Computed values

Crystal	System	Functional	Remark	Electronic adsorption energy ΔE_ads, exothermic negative [eV]
Al2Cl6 on the (101) face of low-cristobalite SiO2 bearing 4.9 single silanol groups per nm²	intact molecule, surface coverage 0.61 nm^-2	r2SCAN+rVV10	this method missed its lab check; partly dissociated, with a bond stretched by over 18%; at best metastable, as a reacted form is lower in r2SCAN+rVV10	-1.37